| crystal | symmetry | case | theory | remark | result |
|---|---|---|---|---|---|
| gas-phase reaction SiH3(NHMe) → SiH4 + HN=CH2 | - | - | transition-state theory on PBE0-D3(BJ) | not checked against measurements | log10 k∞ (s⁻¹) at 200 °C -23.9; log10 k∞ (s⁻¹) at 300 °C -17.5; log10 k∞ (s⁻¹) at 400 °C -13.0 |
| gaseous Mn(nacnac)2 | - | nacnac: N,N'-dimethyl-2,4-pentanediiminato | ωB97M-V//PBE0-D3(BJ) | - | energy of the quartet relative to the sextet 85.1 kJ/mol |
| amorphous InGaZnO_x (In/Ga/Zn molar ratio 1/4/1) | - | Ga atom (bonded to 4 O at 1.85 to 1.95 Å), defect-free, melt-quenched sample 2 | r2SCAN with semicore states | such values missed their lab check; a learned potential made the glass | ⁷¹Ga quadrupole coupling C_Q (eQV_zz/h) 21.5 MHz |
| amorphous TiO2 with 4.1 OH/nm² | - | reaction O-[C3H9Si]* + MoO2Cl2 → O-MoOCl2(O[C3H9Si])* at a full inhibitor layer of (dimethylamino)trimethylsilane (bound by SiMe3(NMe2) + H* → SiC3H9* + C2H7N; 3.4 per nm²), less one molecule per cell,, at a gas pressure of 10 Pa, in a 1.46 nm² simulation cell | transition-state theory on ωB97M-V//r2SCAN+rVV10 | not checked against measurements; one patch of a glass that a learned potential made; with estimated vibrations | common logarithm of the forward reaction rate coefficient (per second, from the adsorbed state) at 400 °C -0.9 |
| HfSiO4 | I41/amd | interstitial H, charge +1, C1 symmetry, local vibrational mode: the highest of 4, mainly a stretch of O-H | HSE06 at r2SCAN's lattice | rough, as the stretch pulls hard on its neighbours | harmonic vibrational frequency 3273 cm-1 |
| the gas-phase reaction Ir(Me-amd)3 → Ir(Me-amd)2 + Me-amd | - | Me-amd: N,N'-dimethylacetamidinato | a collision-limit estimate on ωB97M(2)//PBE0-D3(BJ) | not checked against measurements | upper limit of log10 k∞ (k∞ in s⁻¹) at 200 °C -11.6; upper limit of log10 k∞ (k∞ in s⁻¹) at 300 °C -6.0; upper limit of log10 k∞ (k∞ in s⁻¹) at 400 °C -2.1 |
| W native oxide, modeled as a-WO3 with 4.1 OH/nm² | - | MoO2Cl2 adsorbed on a full inhibitor layer of ethanol (bound by EtOH + OH* → C2H5O* + H2O; 3.4 per nm²), at a gas pressure of 10 Pa, in a 1.46 nm² simulation cell | transition-state theory on ωB97M-V//r2SCAN+rVV10 | not checked against measurements; one patch of a glass that a learned potential made; with estimated vibrations | log10(equilibrium coverage) of the molecularly adsorbed species at 400 °C, as a fraction of sites and with reactions neglected -7.2 |
| CH3COOH adsorbed on bare Cu(100) | - | 0.99 intact molecules per nm² | vdW-DF2 | the same calculation in r2SCAN+rVV10 missed its lab check | adsorption energy (negative if bound) -0.41 eV |
| gaseous VCp2 | - | name: bis(cyclopentadienyl)vanadium | ωB97X-D3(BJ) | - | zero-point energy 4.627 eV |
| zincblende SiGe | - | Re_Si center, ordered compound, not a random alloy, M_tot(q = 0) = 1 μB, M_tot(q = -1) = 0 μB | HSE06 | such values missed their lab check | FWHM at 0 K of the luminescence from electron capture by a centre of charge 0 0.08 eV; luminescence band width at 0 K for capture of a hole by the defect with charge -1 0.08 eV |
| dissociation of isolated GeH⁻ to the Ge⁻ + H limit | - | - | ωB97M-V//ωB97X-D3(BJ) | not checked against measurements | dissociation energy at 0 K 2.71 eV |
| gas-phase dissociative ionization e⁻ + SiMe2(CF3) → SiMe(CF3)⁺ + CH3 + 2 e⁻ | - | - | B2GP-PLYP-D3(BJ)//ωB97X-D3(BJ) | not checked against measurements | 0 K thermochemical threshold energy 11.51 eV |
| gaseous NbCl5(AsH3)⁺ | - | doublet, in loosely held pieces, cation of: (arsine)pentachloroniobium | ωB97X-D3(BJ) | DFT may falsely share the charge between the ion's pieces | zero-point energy 0.856 eV |
| Al | Fm-3m | step along [010] on the (100) surface, unreconstructed, one layer high | PBEsol | the same calculation in r2SCAN+rVV10 missed its lab check; not converged with the slab's thickness or the k-mesh | step line energy normalised by that of a step running along [011] 1.37; isolated-step energy per unit length (extrapolated from terrace widths of 6.0 to 14.1 Å) 62.0 meV/Å |
| amorphous In-Ga-Zn oxide (In:Ga:Zn = 3:2:1) | - | O atom (neighbours In at 2.08 Å (which has 4 O), In at 2.10 Å (6 O), In at 2.11 Å (5 O), In at 2.23 Å (6 O); 2.82 Å from the defect) at an O vacancy (charge +2; the missing O was bonded to 4 In; nearest metals In at 2.4 Å, In at 2.6 Å, In at 2.6 Å, In at 2.7 Å and Ga at 3.8 Å) | HSE06 on r2SCAN geometries | such values missed their lab check; a learned potential made the glass | nuclear quadrupole coupling constant C_Q of ¹⁷O 2.11 MHz; electric field gradient asymmetry parameter 0.75 |
| wurtzite-structure ZnO with 4.17% cation-site occupancy by indium and 2.08% charge-compensating metal-site vacancies | - | 0 GPa, Zn45In2O48 quasirandom supercell, single configuration | PBEsol | not checked against measurements | unit-cell dimension a 3.248 angstrom; c-axis lattice constant 5.205 angstrom |
| diamond-cubic Ge | Fd-3m | Cr migration by the interstitial mechanism, path: the lowest for long-range travel, charge +1 | r2SCAN | this method missed its lab check | ΔV_m (> 0 if the migration barrier rises under compression) 5.5 Å^3; strain derivative of the migration barrier for biaxial strain in the (001) plane (tensile positive) -32 meV/%; min. dE_m/dε over orientations (uniaxial stress ∥ [110], tensile ε > 0) -24 meV/%; maximum strain derivative of the migration barrier over orientations, uniaxial stress along [110] (tensile strain positive) -7 meV/% |
| clean Cu2O(111) | - | ligand transfer O* + SF4 → O-SF3* + F*, which hands F to a top Cu atom (originally bonded to 1 O), 1.24 nm² supercell | r2SCAN+rVV10 | not checked against measurements; a barrierless path may exist; its electronic state is in doubt; much of the barrier may be the way back from a partly reacted state; other bonds change too | barrier height for the reverse reaction 1.97 eV |
| amorphous InGaZnO_x (In/Ga/Zn molar ratio 4/2/3) | - | In atom (bonded to 5 O; to 6 O without the defect; 2.24 Å from the defect) at an O vacancy (charge +2; the missing O was bonded to 2 In and 2 Zn; nearest metals In at 2.2 Å, Zn at 2.3 Å, Zn at 2.4 Å, In at 2.5 Å and In at 3.4 Å) | r2SCAN | not checked against measurements; a learned potential made the glass; without the cell's charged background, about 0.2 eV higher per unit of positive charge; with the core hole its sign may differ | In 1s BE shift (initial state only) vs. mean In BE of the defect-free film 0.53 eV; initial-state ΔBE(In 1s) vs. the same atom without the defect 0.50 eV |
| wurtzite GaN in which Zn replaces 2.08% of the cations and O replaces 2.08% of the anions | - | stress-free, single Ga47ZnN47O special quasirandom structure, collective polarization reversal through the hexagonal-BN-like intermediate | r2SCAN+rVV10 | not checked against measurements | barrier height for polarization switching 476.6 meV per formula unit; energy of the switched state referenced to the as-built state, dopants staying on the same sites 0.0 meV per formula unit |
| amorphous In-Ga mixed oxide with a molar In-to-Ga ratio of 1:2 | - | O atom (neighbours Ga at 1.85 Å (which has 5 O), Ga at 1.85 Å (4 O), Ga at 1.98 Å (5 O)), defect-free, melt-quenched sample 2 | LAK ΔSCF on r2SCAN geometries | not checked against measurements; a learned potential made the glass | O 1s BE shift vs. mean O BE of the defect-free film 0.26 eV |
| initially bare amorphous InGaZnO4, after adsorbing 1.7 HF per nm² | - | 1.16 nm² cell | r2SCAN+rVV10 | a rebuilt layer, which a real surface needn't reach; one patch of a glass that a learned potential made | mean net atomic charge (Bader) of added H with 1 O neighbors 0.60 e; average H-O distance for added H with 1 bonded O neighbors 0.964 angstrom |
| dissociative attachment process e + ScH2 → H + ScH⁻ in the gas phase | - | - | r2SCAN-D4//ωB97X-D3(BJ) | not checked against measurements | 0 K thermochemical threshold energy 2.07 eV |
| slab model of the tetragonal Hf0.5Zr0.5O2 (101) surface (P42/nmc, free-standing, 4 cation layers) | - | pristine surface, alternating planes of hafnium and zirconium, indexed using lattice parameters 3.6, 3.6 and 5.2 Å | r2SCAN+rVV10 | not checked against measurements | surface formation energy (mean of both faces) 1.50 J/m^2; energy measured from that of the bulk P21/c monoclinic structure 623.7 meV per cation; bulk energy of the parent phase with respect to monoclinic P21/c bulk 94.9 meV per cation; magnitude of the vacuum potential step across the slab 0.03 eV |
| H2O* -> OH* + H* on PtSi(011) with Si termination, in the b < a < c setting | - | - | r2SCAN+rVV10//rev-vdW-DF2 | not checked against measurements | reaction energy E_rxn, non-interacting separate adsorbates -1.81 eV |
| N on O's site in amorphous In-Ga oxide (In:Ga = 1:1) | - | at an O site originally bonded to Ga at 1.98 Å, Ga at 2.04 Å, In at 2.16 Å, In at 2.54 Å | HSE06 | a learned potential made the glass; not checked against measurements, and a related check on crystals missed; the RPA puts such levels lower in energy; one site in one model | (+1/-1) CTL below the CBM 0.80 eV |
| Mo(111) with adsorbed SiF | - | - | rev-vdW-DF2 | this method missed its lab check; some starts fell apart, so it may be short-lived | ΔE_f (vs. HF(g), SiH4(g), H2(g)) -2.88 eV |
| the aqueous cleavage of the In-O bond of [In(OH)3-OSi(OH)3]⁻ (a cluster model of a silicate of In) by F⁻ | - | 3 further explicit waters, etchant at 1 mol/L, a path on which the metal first binds the new group | ωB97M-V/SMD//B3LYP-D4 | this method missed its lab check; continuum solvation is poor at so high a charge; includes the metal's uptake of water; the metal may hold too few waters; forms with a further bridge, which can be much lower, were left out | ΔG_RC relative to isolated reactants (T = 25 °C) 14.6 kJ/mol; activation free energy from the separated reactants to the first transition state (In–F bond formation) at 25 °C 27.6 kJ/mol; Gibbs free energy of the first intermediate (bond intact, new non-water ligand on the metal) relative to the separated reactants at 25 °C 8.0 kJ/mol; Gibbs free energy of TS2 (2 H transfers) relative to the separated reactants at 25 °C 41.1 kJ/mol; Gibbs free energy change at 25 °C from the separated reactants to the second intermediate, with the bond intact and a new non-water ligand on the metal center 33.8 kJ/mol; relative Gibbs energy of TS3 (In-O scission, 25 °C, separated reactants = 0) 39.0 kJ/mol |
| IrAl | Pm-3m | H trapped at a vacancy of Al | RPBE on rescaled r2SCAN geometries | not checked against measurements; the real crystal is probably full of vacancies, unlike this ideal one | log₁₀ c_v for 50% H trapping at 100 °C (c_v in vacancies per host atom) -12.6; log₁₀ c_v for 50% H trapping at 400 °C (c_v in vacancies per host atom) -7.4; log₁₀ c_v for 50% H trapping at 800 °C (c_v in vacancies per host atom) -5.0 |
| GaAs (F-43m) with Ge on 6.25% of the Ga sites (1.4×10²¹ cm⁻³) | - | periodic array of neutral dopants, at the undoped r2SCAN lattice, no spin-orbit coupling | HSE06 on r2SCAN geometries | not checked against measurements | M_rms·V_cell for dopant scattering of electrons (q = 1.11 Å⁻¹, states 0.41 eV from E_c) 100 eV Å³ |
| gas-phase ion-pair formation e⁻ + Hacnac → acnac⁺ (rearranged) + H⁻ + e⁻ | - | parent molecule: 4-methylamino-3-penten-2-one, acnac: the neutral radical of the 4-methylamino-3-penten-2-onato ligand | PBE0-D3(BJ)//ωB97X-D3(BJ) | not checked against measurements | 0 K thermochemical threshold energy 9.38 eV |
| wurtzite AlN with a B cation site fraction of 16.7% and every dopant column along c fully occupied | - | stress: 0, cell: Al40B8N48, polarization switching: homogeneous, path: via layered hexagonal | PBEsol | - | switched charge density along c divided by two (P_s) 139.7 μC/cm² |